{"compound": "RhTi", "space_group": "P4/mmm", "method": "mBEEF", "density of electronic states g(E) within roughly 0.2 eV on either side of the Fermi level [states/eV per atom]": 1.087, "Fermi velocity averaged over the Fermi surface [10⁵ m/s]": 3.706}
{"compound": "NbSbTi", "space_group": "P4/nmm", "method": "PBEsol", "density of electronic states g(E) within roughly 0.2 eV on either side of the Fermi level [states/eV per atom]": 0.597}
{"compound": "Cu₄Pt₃Ta₃", "space_group": "P3m1", "method": "MACE-MPA-0 (machine-learned potential)", "ΔEf [eV atom⁻¹]": -0.01}
{"compound": "Hf₅Mo₆Ti₃", "space_group": "Pm", "method": "BEEF-vdW", "calculated band gap [eV]": 0.00}
{"compound": "Au2ZnSiS2Te2", "space_group": "C2", "method": "PBEsol", "median optical transition energy [eV]": 3.646}
{"compound": "orthopyroxene GeMgO₃", "system": "-1.5% biaxial strain in the (001) plane", "method": "r²SCAN", "me* [mₑ]": 0.39}
{"compound": "GePdTi", "space_group": "P6̄2m", "method": "WC", "calculated band gap [eV]": 0.00}
{"compound": "ErSb2O4Cl", "space_group": "P4/mmm", "method": "PBEsol", "remark": "doubtful", "directionally averaged hole effective mass (harmonic mean) [mₑ]": 2.552}
{"compound": "C₆H₁₂Bi₂O₈", "space_group": "P1̄", "method": "HSE06+BSE", "binding energy E_bind of the lowest momentum-direct exciton [eV]": 1.968}
{"compound": "PtSe₈TiZr₂", "space_group": "P2/m", "system": "at 3 GPa", "method": "r2SCAN+D3(BJ)", "density of electronic states g(E) within roughly 0.4 eV on either side of the Fermi level [states/eV per atom]": 0.183}
{"compound": "Ni₃Ta", "space_group": "Pm3̄m", "method": "PET-OMat-S (machine-learned potential)", "ΔEf [eV atom⁻¹]": -0.21}
{"compound": "B₃CsS₅", "space_group": "P1", "method": "BLYP+D3(BJ)", "me* [mₑ]": 1.22}
{"compound": "TaV5Rh2", "space_group": "P-4m2", "system": "+2% biaxial strain in the (001) plane, other dimensions held", "method": "r²SCAN", "remark": "doubtful: the average over energy may be far from the value at the Fermi level itself, and can even change the other way", "density of electronic states g(E) within roughly 0.2 eV on either side of the Fermi level [states/eV per atom]": 0.720}
{"compound": "Bi₅InSr₂", "space_group": "I4/mmm", "method": "r²SCAN", "K0 [GPa]": 42}
{"compound": "Ca₄Ga₆O₁₂S", "space_group": "I4̄3m", "method": "DD-r2SCANH", "absorption edge at α = 10 μm⁻¹ [eV]": 6.672, "reflectance R at λ = 589 nm [%]": 5.682, "589 nm refractive index": 1.626, "optical constant k at λ = 589 nm": 0.000, "193 nm refractive index": 1.950, "optical constant k at λ = 193 nm": 0.079}
{"compound": "Cu₃Ti₅", "space_group": "P4/mmm", "method": "PBEsol", "elastic stiffness c33 [GPa]": 168.0, "elastic stiffness c44 [GPa]": 85.06, "VRH Poisson's ratio": 0.335, "polycrystalline P-wave velocity [km/s]": 5.800, "transverse sound velocity vt of the polycrystalline aggregate [km/s]": 2.889, "Debye temperature from elastic wave velocities [K]": 394.8}
{"compound": "Ag2Te3", "space_group": "Fdd2", "system": "+3.6% shear strain between [001] and [100]", "method": "MGGAC", "calculated band gap [eV]": 0.46}
{"compound": "HfZrTi4Mo2C6", "space_group": "Pm", "method": "r²SCAN", "D_calc [g/cc]": 7.049, "average distance from each atom to its closest neighbor [Å]": 2.159, "cell parameter a [Å]": 5.404, "lattice parameter b [Å]": 3.120, "c-axis length [Å]": 10.29, "∠(a, c) of the conventional cell [degrees]": 100.1}
{"compound": "AgAuK₂Se₂", "space_group": "P6̄m2", "method": "WC", "average volume per atom [Å³/atom]": 26.8}
{"compound": "CaLaGa4", "space_group": "F-43m", "method": "MACE-MPA-0 (machine-learned potential)", "Hill-averaged shear modulus GH [GPa]": 26.87, "modulus of elasticity (Hill average) [GPa]": 68.50, "elastic stiffness c11 [GPa]": 92.07, "elastic stiffness c12 [GPa]": 29.98, "elastic stiffness c44 [GPa]": 24.40, "VRH Poisson's ratio": 0.275}
{"compound": "AsGaNSb", "space_group": "Pmm2", "method": "SCAN", "remark": "doubtful: it includes the strain energy of another functional's geometry", "ΔEf [eV atom⁻¹]": 0.26}
{"compound": "KNi₂Se₂", "space_group": "I4/mmm", "method": "PBEsol", "density of electronic states g(E) within roughly 0.2 eV on either side of the Fermi level [states/eV per atom]": 1.084, "Hill-averaged shear modulus GH [GPa]": 20.59, "modulus of elasticity (Hill average) [GPa]": 53.75, "elastic stiffness c11 [GPa]": 92.90, "elastic stiffness c12 [GPa]": 28.43, "elastic stiffness c13 [GPa]": 35.01}
{"compound": "Rh6Pt", "space_group": "C2/m", "system": "+0.8% uniaxial strain along [010]", "method": "r²SCAN", "cell parameter a [Å]": 8.518, "lattice parameter b [Å]": 3.849, "c-axis length [Å]": 6.030, "D_calc [g/cc]": 13.79, "average distance from each atom to its closest neighbor [Å]": 2.670, "minimum first-shell coordination distance d_min of Rh [Å]": 2.657}
{"compound": "LiNbIrGa", "space_group": "F-43m", "method": "PBEsol", "directionally averaged hole effective mass (harmonic mean) [mₑ]": 0.239, "Hill-averaged shear modulus GH [GPa]": 88.76, "modulus of elasticity (Hill average) [GPa]": 229.7, "elastic stiffness c11 [GPa]": 251.7, "elastic stiffness c12 [GPa]": 152.8}
{"compound": "NiAu4", "space_group": "Immm", "system": "on the lattice of PdAu4", "method": "PBEsol+DMFT", "largest long-lived d-shell local moment in the paramagnetic state [Bohr magnetons]": 0.585, "highest instantaneous on-site magnetic moment of the d electrons [Bohr magnetons]": 1.025, "quasiparticle mass enhancement 1/Z": 2.497}
{"compound": "Ca₂F₂Te", "space_group": "P3̄m1", "method": "LDA", "remark": "without LO-TO splitting", "highest phonon wavenumber at q = 0 (without LO–TO splitting) [1/cm]": 320}
{"compound": "AlGaRh₄Sc₂", "space_group": "P4/mmm", "method": "r²SCAN", "elastic stiffness c33 [GPa]": 309.8, "elastic stiffness c44 [GPa]": 91.72, "VRH Poisson's ratio": 0.279, "polycrystalline P-wave velocity [km/s]": 6.024, "transverse sound velocity vt of the polycrystalline aggregate [km/s]": 3.335, "Debye temperature from elastic wave velocities [K]": 450.8}
{"compound": "CaHfN₂", "space_group": "I4₁/amd", "method": "PBEsol", "calculated band gap [eV]": 0.00}
{"compound": "AlRu₅Ti₄", "space_group": "P4/mmm", "system": "+2.4% uniaxial strain along [100]", "method": "r²SCAN", "average volume per atom [Å³/atom]": 14.4}
{"compound": "Al₄IrNi₂Ru", "space_group": "Pmm2", "system": "+2.25% biaxial strain in the (001) plane", "method": "r²SCAN", "cell parameter a [Å]": 3.049, "lattice parameter b [Å]": 4.205, "c-axis length [Å]": 8.082, "D_calc [g/cc]": 8.310, "average distance from each atom to its closest neighbor [Å]": 2.497, "minimum first-shell coordination distance d_min of Ir [Å]": 2.530}
{"compound": "CeCuGe₂Mn", "space_group": "I4̄m2", "method": "MACE-MPA-0 (machine-learned potential)", "elastic stiffness c44 [GPa]": 57.93, "VRH Poisson's ratio": 0.252, "polycrystalline P-wave velocity [km/s]": 4.529, "transverse sound velocity vt of the polycrystalline aggregate [km/s]": 2.607, "Debye temperature from elastic wave velocities [K]": 328.2}
{"compound": "AlGa₂In₄P₇", "space_group": "R3m", "method": "SCAN+rVV10", "directionally averaged hole effective mass (harmonic mean) [mₑ]": 0.215}